Computed values

formula & symmetry & system & method & result \\
\hline
MgZnSi$_2$P$_4$ & I-4, no. 82 & Se-on-P substitution, 1/16 substitution & DFT (PBEsol) & ΔE$_{sub}$ 0.6 eV \\
RbAgF2 & R-3m & neutral Rb vacancy, 28-atom cell & rMS-RPBEl & net spin magnetization integrated over the cell 1.001 μ_B; largest on-site spin moment 0.108 μ_B \\